[PBE0-D3(BJ)//ωB97X-D3(BJ)] the gas-phase protolysis SiH(CH3)3 + H2 → SiH2(CH3)2 + CH4 (remark: the same calculation in ωB97M-V missed its lab check on activation energies): H(TS) − H(separated reactants) at 298 K on the singlet (S = 0) surface = 275.2 kJ/mol
[PW6B95-D3(BJ)//ωB97X-D3(BJ)] gas-phase reaction TaI5 + H2O2 → Ta(OOH)I4 + HI (remark: the same calculation in ωB97M-V missed its lab check on activation energies): H(TS) − H(separated reactants) at 298 K on the singlet (S = 0) surface = 18.8 kJ/mol
[PW6B95-D3(BJ)//ωB97X-D3(BJ)] gas-phase Rh(C2H4)2(acac) + H2S oxidative addition yielding RhH(C2H4)2(acac)(SH), acac: acetylacetonate (remark: the same calculation in ωB97M-V missed its lab check on activation energies): H(TS) − H(separated reactants) at 298 K on the singlet (S = 0) surface = 68.3 kJ/mol
[PW6B95-D3(BJ)//ωB97X-D3(BJ)] vapor-phase ligand metathesis of IrCl(CO)3 with SiH2I2 giving IrI(CO)3 and SiH2ClI (remark: not checked against measurements): H(TS) − H(separated reactants) at 298 K on the singlet (S = 0) surface = 45.6 kJ/mol
[r2SCAN-D4//ωB97X-D3(BJ)] vapor-phase ligand metathesis of GaH2(CH3) with SiH4 giving GaH3 and SiH3CH3 (remark: not checked against measurements): H(TS) − H(separated reactants) at 298 K on the singlet (S = 0) surface = 94.2 kJ/mol
[PBE0-D3(BJ)//ωB97X-D3(BJ)] the gas-phase protolysis MoO(OH)2Cl2 + H2O → MoO(OH)3Cl + HCl (remark: the same calculation in ωB97M-V missed its lab check on activation energies; the saddle lies below the separated products): H(TS) − H(separated reactants) at 298 K on the singlet (S = 0) surface = 2.3 kJ/mol
[r2SCAN-D4//ωB97X-D3(BJ)] gas-phase reaction Hf(CH3O)I3 + CH3OH → Hf(CH3O)2I2 + HI (remark: the same calculation in ωB97M-V missed its lab check on activation energies): H(TS) − H(separated reactants) at 298 K on the singlet (S = 0) surface = -2.7 kJ/mol
[PW6B95-D3(BJ)//ωB97X-D3(BJ)] gas-phase oxidative addition of HCl at Rh(hfac)(CO)2 to form RhH(hfac)Cl(CO)2, hfac: hexafluoroacetylacetonate (remark: the same calculation in ωB97M-V missed its lab check on activation energies): H(TS) − H(separated reactants) at 298 K on the singlet (S = 0) surface = 95.7 kJ/mol
[PW6B95-D3(BJ)//ωB97X-D3(BJ)] gas-phase oxidative addition of H2S to Ni(CO)3 to form NiH(SH)(CO)3 (remark: the same calculation in ωB97M-V missed its lab check on activation energies): H(TS) − H(separated reactants) at 298 K on the singlet (S = 0) surface = 97.5 kJ/mol
[r2SCAN-D4//ωB97X-D3(BJ)] gas-phase reaction SnClI + HI → SnI2 + HCl (remark: the same calculation in ωB97M-V missed its lab check on activation energies; the saddle lies below the separated products): H(TS) − H(separated reactants) at 298 K on the singlet (S = 0) surface = -28.5 kJ/mol
[PBE0-D3(BJ)//ωB97X-D3(BJ)] gas-phase reaction Ni(CH2CHCH2)2 + HI → Ni(CH2CHCH2)I + CH3CHCH2 (remark: the same calculation in ωB97M-V missed its lab check on activation energies): H(TS) − H(separated reactants) at 298 K on the singlet (S = 0) surface = -0.6 kJ/mol
[CCSD(T)//ωB97X-D3(BJ)] gas-phase oxidative addition of PH3 to RhCl(CO)2 to form RhH(PH2)Cl(CO)2 (remark: the same calculation in ωB97M-V missed its lab check on activation energies; its basis overbinds saddles with such heavy atoms, so the barrier is probably too low): H(TS) − H(separated reactants) at 298 K on the singlet (S = 0) surface = -45.2 kJ/mol
[PBE0-D3(BJ)//ωB97X-D3(BJ)] the gas-phase reaction Hf(CH3O)(MeCp)2(CH3) + cyclo[OSiH2OSiH2OSiH2] → Hf(OSiH2OSiH2OSiH2OCH3)(MeCp)2(CH3), second reactant: a molecular model of a siloxane ring of three Si; surface modeled: silica (remark: not checked against measurements): H(TS) − H(separated reactants) at 298 K on the singlet (S = 0) surface = 0.3 kJ/mol
[PBE0-D3(BJ)//ωB97X-D3(BJ)] gas-phase abstraction pathway from Sn(CH3)4 + CH3 to Sn(CH2)(CH3)3 + CH4 (remark: the same calculation in ωB97M-V missed its lab check on activation energies): enthalpy barrier at 298 K with respect to the free reactants on the doublet potential energy surface = 38.7 kJ/mol
[ωB97M-V//ωB97X-D3(BJ)] gas-phase addition Mo((CH3)3CN)2Cl2 + SiH4 → MoH(SiH3NC(CH3)3)((CH3)3CN)Cl2 (remark: not checked against measurements): H(TS) − H(separated reactants) at 298 K on the singlet (S = 0) surface = 78.4 kJ/mol
[PW6B95-D3(BJ)//ωB97X-D3(BJ)] vapor-phase ligand metathesis of SiH2Br2 with AlH3 giving SiH3Br and AlH2Br (remark: not checked against measurements): H(TS) − H(separated reactants) at 298 K on the singlet (S = 0) surface = -12.2 kJ/mol